| formula | space group | system | theory | remark | result |
|---|---|---|---|---|---|
| zinc-blende SiGe | F-43m, #216 | Cr_Si center, an ordered alloy, charge -1, spin 3/2, about C3v symmetry, nucleus: Ge with 4 Si at 2.40 to 2.41 Å, 6.06 Å from the atom with the most spin, mean of 6 alike | DD-PBE0 on HSE06 geometries | may be spin-contaminated | net spin on the atom (in its Voronoi cell) -0.012 electrons |
| amorphous In-Ga-Zn oxide (In:Ga:Zn = 2:3:1) | - | Ga atom (neighbours O at 1.85, 1.86 and 1.87 Å; H at 1.62 Å; nearest metal Ga at 3.05 Å; 1.62 Å from the defect) at an O vacancy holding one H (charge +1; as H on metal; the missing O was bonded to 2 In and 2 Ga; nearest metals Ga at 1.9 Å, Ga at 2.2 Å, In at 2.4 Å, In at 2.4 Å and Zn at 3.5 Å) | LAK on r2SCAN geometries | such values missed their lab check; a learned potential made the glass | quadrupole coupling C_Q of ⁷¹Ga 8.5 MHz; field-gradient asymmetry η 0.40 |
| surface reaction MoO2Cl2_ad → MoOCl2_ad + O_ad on Si-terminated Mo3Si(110) in the presence of 14.8 coadsorbed H per nm² | - | lateral cell area: 1.35 nm² | rev-vdW-DF2 | this method missed its lab check on clean surfaces' barriers; the layer rearranges into a higher form than its reference, and a lower one may exist; a lower path, on which other bonds change too, may exist | energy of the transition state relative to the gas-phase reactant -1.42 eV; energy of the transition state less that on the clean surface, both relative to the gas 0.83 eV |
| HfZrO4 | Pc, #7 | La_Hf-Ta_Hf complex, ordered alloy, ground-state structure in each charge state | hybrid DFT (HSE06) | not checked against measurements | relaxation volume (charge -1, Fermi level at the valence band top) 13.0 Å³; relaxation volume (charge -1, Fermi level at the conduction band bottom) 11.2 Å³ |
| bare Cu(111) surface | - | C atom (bonded to H and 2 C; one of 3 alike) of intact adsorbed pyridine, adsorbed at an areal density of 1.14/nm² | PBEsol ΔSCF on r2SCAN+rVV10 geometries | not checked against measurements; a charge-transfer final state, so the main line may lie higher | core-level C 1s binding-energy shift (relative to C bonded to H and 2 C in gaseous pyridine, a mean over 3 such atoms, after adding the adsorbate-free surface's work function) -0.95 eV |
| Si2N2O-on-silicon system with (001) substrate orientation | - | N vacancy (charge +1; 0.7 Å into the amorphous Si2N2O from the interface; nearest its centre are O at 0.4 Å, Si at 1.6 Å and Si at 2.1 Å) in a stack | PBEsol on HSE06 geometries | atoms' shifts narrowly missed their lab check; one small model of the interface; atoms move off their sites | initial-state N 1s binding-energy shift caused by the defect (one atom 2.7 Å from the defect's centre, the higher in value of 2 sorts there) 0.19 eV; initial-state Si 2p binding-energy shift caused by the defect (one atom 3.0 Å from the defect's centre) 0.04 eV; initial-state O 1s binding-energy shift caused by the defect (one atom 3.0 Å from the defect's centre) 0.18 eV; initial-state O 1s binding-energy shift caused by the defect (one atom 3.1 Å from the defect's centre) 0.35 eV; initial-state Si 2p binding-energy shift caused by the defect (one atom 3.2 Å from the defect's centre) 0.19 eV; initial-state Si 2p binding-energy shift caused by the defect (one atom 3.4 Å from the defect's centre) -0.23 eV |
| the fourth transition state in the aqueous cleavage of the Ti-O bond of Ti(OH)F2-OTi(OH)3 (a cluster model of TiO2) by H2O2 (keeping its O-O bond) | - | 3 further explicit waters, etchant at 1 mol/L, a path on which the metal first binds the new group; at this point: Ti-O breaks | B3LYP-D4/C-PCM | - | Ti-O distance (bond to the leaving group) 2.872 Å; magnitude of the imaginary frequency 67 cm-1 |
| 4H-SiC | P63mc | As on Si's site next to B on C's site, on the quasi-cubic site of C and the quasi-cubic site of Si, net spin 1 μB at charge +1 and 0 μB at charge 0 | DD-r2SCAN | - | mass-weighted displacement ΔQ between the charge states (+1/0) 0.78 amu^½ Å; largest displacement of an atom between the charge states (+1/0) 0.06 Å |
| zinc-blende BN | - | V_B-H_i complex, charge state -1, total spin 1/2, point group approx. Cs | r2SCAN on HSE06 geometries | - | net spin on all the B atoms -0.02 electrons; net spin on all the H atoms 0.01 electrons; net spin on all the N atoms 1.01 electrons |
| cubic GaP | - | N_P-V_P complex, charge +1, C1 symmetry, local vibrational mode: the highest of 3, mainly a stretch of Ga-N | DFT (r2SCAN) | - | harmonic wavenumber 548 cm-1; harmonic wavenumber (64-site cell, one k-point) 561 cm-1; harmonic wavenumber (¹⁵N in place of ¹⁴N at the defect's N) 531 cm-1 |
| zinc-blende GaSb | F-43m | vacancy of Ga next to interstitial H, in its lowest form at each charge | hybrid DFT (HSE06) | not checked against measurements | transition level above valence band (-1/-2) 0.23 eV; pressure coefficient of the transition level's height above the valence band (-1/-2) -1 meV/GPa; pressure coefficient of the transition level's depth below the conduction band (-1/-2) 154 meV/GPa |
| HfSiO4 | I41/amd | N on O's site next to Si on Hf's site, charge 0, spin 1/2, about Cs symmetry, nucleus: O with 1 Si at 1.63 Å and 2 Hf at 2.11 to 2.27 Å, 2.92 Å from the atom with the most spin, mean of 2 alike | DD-PBE0 on HSE06 geometries | the sign means little, as η is near 1 | quadrupole coupling eQVzz/h of ¹⁷O -2.85 MHz |
| reaction Ti(CH3)Cl3(g) + 7/2 SiH3CH3(g) → TiSi2(s) + 3/2 SiCl2(g) + 3 H2(g) + 9/2 CH4(g) | - | - | CCSD(T) with measured sublimation enthalpies and rev-vdW-DF2's formation energy of the solid | - | reaction enthalpy at 298 K -0.38 eV |
| hydroxylated monoclinic ZrO2(-111) surface (4.5 bridging OH/nm²) | - | surface Zr atom (bonded to 6 O; 1.8 Å below the adsorbate-free surface's top heavy atom) beside intact adsorbed Ti(NMe2)4, adsorbed at an areal density of 0.75/nm² | HSE06 ΔSCF on r2SCAN+rVV10 geometries | its lab check passed, but had no case like this; a bond of the surface opens; less sure for a transition metal in a compound | core-level Zr 3d5/2 binding-energy shift (relative to the substrate's own line) 0.17 eV |
| bare, distorted (100) surface of cubic TaN | - | surface Ta atom (bonded to 4 N, and to Cl of the adsorbate; 0.1 Å above the adsorbate-free surface's top heavy atom) beside reacted SiCl2 (split into ClSi (on N and Ta) and Cl (on Ta)), adsorbed at an areal density of 0.65/nm² | PBEsol ΔSCF on r2SCAN+rVV10 geometries | its lab check passed, but had no case like this; the thin slab distorts; the surface is metastable, as it has a lower form; includes a rearrangement of the slab; the slab is probably too thin, so it may be 0.4 eV off; other products may be lower | core-level Ta 4f7/2 binding-energy shift (relative to the substrate's own line) -0.06 eV |
| TiN | Fm-3m | B step (close-packed, with a triangular microfacet) on the Ti-ended (111) surface, unreconstructed, one layer high, from the vicinal (221) surface with terraces 8.6 Å wide, lowest-energy edge termination in PBEsol at midway chemical potentials, whose least coordinated atom is Ti with 3 neighbours, with 0.67 more N atoms per period than the crystal and its terraces would have | r2SCAN+rVV10 on rescaled PBEsol geometries | this method missed its lab check; run without spin, though a magnetic state lies lower; the unreconstructed terrace may be unstable against steps | step formation energy per period (chemical potentials midway between the pure elements' limits) -636 meV; step formation energy per length (chemical potentials midway between the pure elements' limits) -212.6 meV/Å; step formation energy per period (Ti-rich, at pure Ti's chemical potential) 727 meV; step formation energy per period (N-rich, at pure N's chemical potential) -2000 meV |